Simulation summary

AlN, Os_Al center, charge -2, spin 3/2, about C3v symmetry, nucleus: N with 3 Al at 1.83 Å and 1 Os at 2.21 Å, 2.21 Å from the atom with the most spin, mean of 3 alike | hybrid DFT (HSE06) | ¹⁴N A-tensor eigenvalue of smallest magnitude: 3.91 MHz | principal component of A(¹⁴N) with the second-largest magnitude: 4.19 MHz | largest-magnitude principal value of the ¹⁴N hyperfine tensor: 5.77 MHz | core-polarization correction to the ¹⁴N Fermi-contact hyperfine coupling: -1.25 MHz